* InAlP2 [P-4m2], +1.6% biaxial strain in the (100) plane: GFN1-xTB (tight binding) volume 24 A^3/atom